Calculated properties

Formula, Symmetry, Functional, Density of states within about 0.2 eV of the Fermi level [states/eV per atom]
Pt₅Ta, C2/m, SOGGA, 0.665
Tl2CuCl2Br2, I4/mmm, r²SCAN, 0.488